PBEsol predicts that Nb_Ti in MgTiPt6 (No. 123) (1 in 4) has a density of states within about 0.4 eV of the Fermi level of 0.544 states/eV per atom.
HSE12s gives Hg_In in Mg3La3AuIn2 (No. 157) (1 in 12) a density of states within about 0.4 eV of the Fermi level of 0.729 states/eV per atom.
PBEsol predicts that a neutral Sr vacancy in Sr2Pt3AgAl4 (P-4m2) (30-atom cell) has a density of states within about 0.4 eV of the Fermi level of 0.518 states/eV per atom.
HSE06+D3(BJ) predicts that In_Bi in Pt2BiSe3 (No. 166) (1 in 4) has a density of states within about 0.4 eV of the Fermi level of 0.299 states/eV per atom.
HISS predicts that CaScGa (No. 129) (remark: doubtful: the average over energy may be far from the value at the Fermi level itself, and can even change the other way) has a density of states within about 0.4 eV of the Fermi level of 0.329 states/eV per atom.
BEEF-vdW predicts that a neutral Nb-on-Hf antisite in HfNbN2 (Pbcm) (32-atom cell) has a density of states within about 0.4 eV of the Fermi level of 0.320 states/eV per atom.
HSE06 predicts that Zn_Al in ZrRuAl (No. 157) (1 in 9) has a density of states within about 0.4 eV of the Fermi level of 0.566 states/eV per atom.
r2SCAN predicts that C substituting for O (5-fold site) in Ti4O5 (I4/m) (1 in 20) has a density of states within about 0.4 eV of the Fermi level of 0.403 states/eV per atom.
r2SCAN+rVV10 predicts that Ga2Al3O8 (No. 12) has a density of states within about 0.4 eV of the Fermi level of 0.377 states/eV per atom.
optB88-vdW gives Cu_Ti (q = 0) (next to 4 Cu and 8 Ti) in Ti3Cu (No. 123) (32-atom cell) (remark: doubtful: the average over energy may be far from the value at the Fermi level itself, and can even change the other way) a density of states within about 0.4 eV of the Fermi level of 1.068 states/eV per atom.
TM gives Sb_Si (site 1 of 3) in TiCo6Si6 (No. 162) (1 in 18) a density of states within about 0.4 eV of the Fermi level of 0.595 states/eV per atom, a spin polarisation near the Fermi level of -3.14 % and a largest spin moment on one atom of 0.288 μB.
vdW-DF3-opt2 gives V_Sn (q = 0) (next to 2 Ge and 2 Sn) in ordered Si0.5Ge0.25Sn0.25 (No. 25) (32-atom cell) a density of states within about 0.4 eV of the Fermi level of 0.191 states/eV per atom.
r2SCAN gives a neutral Ta vacancy in HfTaC2 (R-3m) (28-atom cell) a density of states within about 0.4 eV of the Fermi level of 0.201 states/eV per atom.
r2SCAN gives ScNiP (Pnma) a density of states within about 0.4 eV of the Fermi level of 0.228 states/eV per atom.
r2SCAN gives NiVO4 (No. 12) a density of states within about 0.4 eV of the Fermi level of 0.199 states/eV per atom, a spin polarisation near the Fermi level of 95.01 % and a largest spin moment on one atom of 0.926 μB.
optB88-vdW predicts that La8Rh5Co (I-4) has a density of states within about 0.4 eV of the Fermi level of 0.581 states/eV per atom.